First-principles data

compound	symmetry	case	method	remark	result	expt.
NiSi	-	(001) film, about 9 Å thick	DFT-PBE	-	density of electronic states g(E) within roughly 0.2 eV on either side of the Fermi level 0.328 states/eV per atom	-
TiTaWMo (010)	Cmm2	thickness t = 4.5 Å	DFT-PBE	-	density of electronic states g(E) within roughly 0.2 eV on either side of the Fermi level 1.029 states/eV per atom	-
Ni2MnGa	I4/mmm	-	DFT-PBEsol	-	density of electronic states g(E) within roughly 0.2 eV on either side of the Fermi level 0.445 states/eV per atom; mean carrier speed at the Fermi energy 4.510 10⁵ m/s; near-E_F spin polarization 7.08 %; highest spin magnetic moment among all atomic sites 3.139 μB	Ni2MnGa (phase not stated): ordered moment = 2.8 μB (for Mn, 100 K, polarised neutron diffraction)
ordered In0.5Ga0.5Te	R-3m	-	DFT (r2SCAN)	-	density of electronic states g(E) within roughly 0.2 eV on either side of the Fermi level 0.423 states/eV per atom; mean carrier speed at the Fermi energy 8.661 10⁵ m/s	-
4H-NbSe2	P-6m2	sheet, 1 layer	DFT (LDA)	-	density of electronic states g(E) within roughly 0.2 eV on either side of the Fermi level 0.891 states/eV per atom	-
CdSnPAs	R3m	-	DFT (LDA)	doubtful	density of electronic states g(E) within roughly 0.2 eV on either side of the Fermi level 0.098 states/eV per atom	-
Ti2GaSeS2	C2	(100) surface, 7.1 Å film	DFT-PBEsol	-	density of electronic states g(E) within roughly 0.2 eV on either side of the Fermi level 0.665 states/eV per atom	-
hcp yttrium (0001)	-	thickness t = 13.9 Å	WC	-	density of electronic states g(E) within roughly 0.2 eV on either side of the Fermi level 2.314 states/eV per atom	-